DFT results

Compound & Case & Method & Remark & Result \\
\hline
Al-terminated CsCl-type NiAl(100) roughened by 0.5 monolayer of its own atoms on random lattice sites & averaged over 2 independent structures, in-plane cell area 131 Å² & r2SCAN + Boltzmann transport & this method missed its lab check on pure metals & complement of the specularity parameter, 1 - p (0 for specular scattering) 0.850; thickness-normalized surface resistivity contribution, Δρ·t per surface, thick film 9.67 μΩ cm nm \\
Si-terminated C54 TiSi2(010) with one adsorbed C atom per cell & cut with its top layer 0.72 Å above the next (Ti) layer, 163 Å² surface cell, with a the shortest axis and c the longest & LAK + Boltzmann transport & the same calculation in r2SCAN missed its lab check on pure metals; the bare face reconstructs in this cell & complement of the specularity parameter, 1 - p (0 for specular scattering) 0.731; one surface's contribution to (ρ − ρ0)d in a thick film, averaged over all current directions 14.16 μΩ cm nm; surface-scattering contribution to the resistivity–thickness product per surface, thick-film limit, current along [100] 13.30 μΩ cm nm; surface-scattering contribution to the resistivity–thickness product per surface, thick-film limit, current along [001] 15.06 μΩ cm nm; per-defect diffuse scattering cross section 46.5 Å²; increase in ρt over the clean surface, normalized to 1 defect per nm² 9.00 μΩ cm nm \\
bcc Mo(110) roughened by 0.5 monolayer of its own atoms on random lattice sites and then with 3.6 Cl atoms per nm², deposited at random and annealed & averaged over 2 independent structures, in-plane cell area 112 Å² & LAK + Boltzmann transport & the same calculation in r2SCAN missed its lab check & complement of the specularity parameter, 1 - p (0 for specular scattering) 0.787; one surface's contribution to (ρ − ρ0)d in a thick film, averaged over all current directions 8.57 μΩ cm nm; surface-scattering contribution to the resistivity–thickness product per surface, thick-film limit, current along [001] 10.48 μΩ cm nm; surface-scattering contribution to the resistivity–thickness product per surface, thick-film limit, current along [1-10] 6.67 μΩ cm nm \\
O adatom on hcp Ru(10-10), one per simulation cell & slab cut with the second layer 0.78 Å beneath the top one, 92 Å² in-plane cell & LAK + Boltzmann transport & the same calculation in r2SCAN missed its lab check & complement of the specularity parameter, 1 - p (0 for specular scattering) 0.669; one surface's contribution to (ρ − ρ0)d in a thick film, averaged over all current directions 4.52 μΩ cm nm; surface-scattering contribution to the resistivity–thickness product per surface, thick-film limit, current along [1-210] 5.59 μΩ cm nm; surface-scattering contribution to the resistivity–thickness product per surface, thick-film limit, current along [0001] 3.45 μΩ cm nm; per-defect diffuse scattering cross section 19.6 Å²; increase in ρt over the clean surface, normalized to 1 defect per nm² 1.32 μΩ cm nm \\
Al-terminated θ-CuAl2(110) with 8.0 N atoms per nm², deposited at random and annealed & mean of 2 samples, cut with its top layer 1.35 Å above the next (Al) layer, termination variant 1, 163 Å² surface cell & PBEsol + Boltzmann transport & the same calculation in r2SCAN missed its lab check on pure metals & complement of the specularity parameter, 1 - p (0 for specular scattering) 0.923; one surface's contribution to (ρ − ρ0)d in a thick film, averaged over all current directions 11.53 μΩ cm nm; surface-scattering contribution to the resistivity–thickness product per surface, thick-film limit, current along [001] 10.79 μΩ cm nm; surface-scattering contribution to the resistivity–thickness product per surface, thick-film limit, current along [1-10] 12.26 μΩ cm nm \\
fcc Ir(211) with a flat, clean surface & primitive surface cell & PBEsol + Boltzmann transport & the same calculation in r2SCAN missed its lab check & complement of the specularity parameter, 1 - p (0 for specular scattering) 0.670; one surface's contribution to (ρ − ρ0)d in a thick film, averaged over all current directions 4.52 μΩ cm nm; surface-scattering contribution to the resistivity–thickness product per surface, thick-film limit, current along [01-1] 3.61 μΩ cm nm; surface-scattering contribution to the resistivity–thickness product per surface, thick-film limit, current along [1-1-1] 5.43 μΩ cm nm; pre-relaxation diffuseness 1 - p of electron scattering (0 if perfectly specular) 0.681; resistivity increase due to surface scattering times film thickness, per surface, for thick films with specularity set to zero 6.75 μΩ cm nm \\
bcc W(110) roughened by 0.25 monolayer of its own atoms on random lattice sites & mean of 2 samples, 114 Å² surface cell & r2SCAN + Boltzmann transport & this method missed its lab check & complement of the specularity parameter, 1 - p (0 for specular scattering) 0.680; one surface's contribution to (ρ − ρ0)d in a thick film, averaged over all current directions 9.89 μΩ cm nm; surface-scattering contribution to the resistivity–thickness product per surface, thick-film limit, current along [001] 12.69 μΩ cm nm; surface-scattering contribution to the resistivity–thickness product per surface, thick-film limit, current along [1-10] 7.09 μΩ cm nm \\
O-covered fcc Cu(111) with one adatom in each (1×1) surface unit cell in an ordered array & smallest surface unit cell & r2SCAN + Boltzmann transport & this method missed its lab check; the layer's order was imposed; the layer has no moiré or disorder to scatter from & complement of the specularity parameter, 1 - p (0 for specular scattering) 0.198; thickness-normalized surface resistivity contribution, Δρ·t per surface, thick film 2.31 μΩ cm nm \\